First-principles data

Within optB88-vdW//rev-vdW-DF2, Rh(100) bearing an EtCp adlayer (surface cell area 1.82 nm²) (remark: not checked against measurements; a forced packing, past saturation) is found to have a ΔE_f per adsorbate at 3.9 nm^-2 vs. CH₄(g) and H₂(g), mean of 5.49 eV. an adlayer of hfac on Al/Cu-terminated η2-CuAl(001) (axes b < c < a) (1.48 nm² cell, hfac: hexafluoroacetylacetonate) was studied in r2SCAN+rVV10//rev-vdW-DF2 (remark: not checked against measurements; at best metastable in rev-vdW-DF2), where its average formation energy ΔE_form per adsorbed species at 0.7 adsorbates/nm², with gaseous H₂O, CH₄, HF and H₂ as references equals 7.36 eV and its average formation energy ΔE_form per adsorbed species at 2.0 adsorbates/nm², with gaseous H₂O, CH₄, HF and H₂ as references equals 7.65 eV.